Simulation summary

cubic Be6Mn8Si6O24SeS (P23, No. 195) was studied in HSE06 (remark: not the ground state), where its bulk modulus K equals 123 GPa.